DFT results

At the r2SCAN level, C at an interstitial site (C_i) in α-alumina (defect charge of +4) (remark: metastable, as the same atoms form a lower defect) shows a Bader charge of O (one atom 3.0 Å from the defect's centre) of -1.67 e and a Bader charge of O (mean over 4 atoms 3.1 Å from the defect's centre) of -1.67 e.

At the r²SCAN on r²SCAN+rVV10 geometries level, a surface O atom (bonded to Hf, and to Hf of the adsorbate; level with the adsorbate-free surface's top heavy atom) beside the adsorbed product of the step O-H* + O-Hf(OMe)3* → (O)2Hf(OMe)2* + MeOH (earlier: Hf(OMe)4 monomer binds at O-H and loses OMe as MeOH) on (-111)-oriented monoclinic HfO2 after surface hydroxylation (2.3 × 10¹⁴ terminal and 2.3 × 10¹⁴ bridging OH groups/cm²) (θ = 0.76 nm⁻²) (remark: the product may have lower forms) shows a Bader charge of O (ground state) of -1.22 e and a Bader charge of O (with the core hole, counting its charge) of -0.73 e.

At the r2SCAN level, Zr on the La site (Zr_La) in hexagonal lanthanum oxide (charge +1, atom: O with 1 Zr at 2.24 Å, 4 La at 2.60 to 2.79 Å and 2 O at 2.76 to 2.81 Å, 2.2 Å from the defect) shows a Bader charge of O (ground state) of -1.42 e and a change in the Bader charge of O (from the perfect crystal) of 0.02 e.

According to r²SCAN on r²SCAN+rVV10 geometries, an O atom (in O4Ru; bonded to Ru; one of 2 alike) of reacted RuO4 (turned into CH3O4Ru (with CH3 from the slab, on Si)) on amorphous SiO2 with 2.1 OSiMe3 and 2.1 OH per nm² (θ = 0.69 nm⁻²) (remark: one small patch, and a learned potential made the glass; the surface is metastable, as it has a lower form; other products may be lower) has a Bader charge of O (ground state) of -0.64 e, a Bader charge of O (with the core hole, counting its charge) of -0.43 e and an adsorbate's gain of Bader electrons with the core hole (which overstates the charge transfer) of 0.28.

At the r²SCAN on r²SCAN+rVV10 geometries level, a surface O atom (bonded to Ga, and to C of the adsorbate; 0.3 Å above the adsorbate-free surface's top heavy atom) beside intact adsorbed C2H4 on bare non-crystalline InGaZnO4 (θ = 0.86 nm⁻²) (remark: one small patch, and a learned potential made the glass; a bond of the surface opens) shows a Bader charge of O (ground state) of -1.19 e and a Bader charge of O (with the core hole, counting its charge) of -0.68 e.

According to r2SCAN, the F-N pair (F_O–N_O) in ordered Hf0.5Zr0.5O2 (No. 7) (polar orthorhombic phase, alternating Hf and Zr (001) layers, charge state +2, one O site coordinated by 2 Hf (2.04–2.13 Å) and 1 Zr (2.17 Å), the other by 2 Zr (2.04–2.16 Å) and 1 Hf (2.13 Å)) has a Bader charge of O (one atom 4.0 Å from the defect's centre) of -1.30 e, a Bader charge of O (one atom 4.2 Å from the defect's centre) of -1.35 e and a Bader charge of O (one atom 5.7 Å from the defect's centre) of -1.32 e.